{"compound": "MoBr4 adsorbed on Mo(110) precovered with 5.3 Br per nm²", "system": "1.12 nm² cell", "method": "rev-vdW-DF2", "remark": "this method missed its lab check on clean surfaces; it may split as it lands; an adsorbed state may be short-lived", "ΔE_ads relative to the clean surface (positive = weaker adsorption) [eV]": 2.84}